Computed values

Crystal	Space group	System	Theory	Remark	Result
RuAl	No. 221	vacancy-mediated rhodium diffusion, substitutional on the Al site, paired with V_Al	RPBE on r2SCAN geometries	not checked against measurements; a lower, disordered structure isn't counted; an upper bound; activation energies built on it missed their lab check	barrier to long-range 3D migration 3.40 eV; energy of the highest solute–vacancy exchange transition state above the lowest-energy solute–vacancy pair 1.50 eV
TiAlN2	No. 141	migration of the osmium interstitial, ordered alloy	r2SCAN	not checked against measurements	diffusion barrier along [100] 1.98 eV; barrier to long-range 3D migration 2.14 eV; formation energy of the highest transition state for Os migration, referenced to bulk Os 12.53 eV
diffusion of the pair of substitutional Cu and a vacancy on Al sites along the coincidence interface of Al3Sc(111) with Ta-terminated WC-type TaN(0001)	-	1:4 lattice match, 0° rotation, strains of -1.6% and -1.6% in TaN	RPBE	the same calculation in r2SCAN missed its lab check; an idealized interface	migration energy barrier in the [10-1] direction 1.07 eV; migration energy barrier in the [-12-1] direction 1.07 eV; lowest-direction migration energy relative to bulk 0.07 eV; migration barrier in the easiest direction minus the bulk's, plus the segregation energy 0.67 eV
NbN	No. 187	migration of the lithium interstitial	RPBE on r2SCAN geometries	not checked against measurements	barrier to long-range 3D migration 4.72 eV; formation energy of the highest transition state for Li migration, referenced to bulk Li 7.42 eV
Ta4N3	No. 139	migration of the tin interstitial, NaCl-derived structure with ordered structural vacancies	PBEsol on r2SCAN geometries	not checked against measurements; a lower path may be missing	barrier to migration parallel to the (001) plane 4.01 eV; Em (3D), upper bound 5.65 eV; formation energy of the highest transition state for Sn migration, referenced to bulk Sn 12.34 eV
diffusion of the interstitial N along the coincidence interface of tetragonal MoSi2(110) with N-terminated WC-type TaN(0001)	-	4:9 lattice match, 0.1° rotation, strains of 2.8% and 2.5% in TaN	RPBE	the same calculation in r2SCAN missed its lab check; an idealized interface; some host atoms leave their sites in the lowest form	migration energy barrier in the [-111] direction 1.96 eV; in-plane hopping barrier perpendicular to [-111] 1.96 eV; lowest-direction migration energy relative to bulk 1.09 eV; migration barrier in the easiest direction minus the bulk's, plus the segregation energy -2.22 eV
ScAl	No. 221	vacancy-mediated rhenium diffusion, substitutional on the Al site, paired with V_Al	RPBE on r2SCAN geometries	not checked against measurements; activation energies built on it missed their lab check	barrier to long-range 3D migration 2.71 eV; energy of the highest solute–vacancy exchange transition state above the lowest-energy solute–vacancy pair 2.66 eV
HfN	No. 225	vacancy-mediated osmium diffusion, substitutional on the Hf site, paired with V_Hf	PBEsol on r2SCAN geometries	not checked against measurements; activation energies built on it missed their lab check	barrier to long-range 3D migration 3.15 eV; energy of the highest solute–vacancy exchange transition state above the lowest-energy solute–vacancy pair 3.15 eV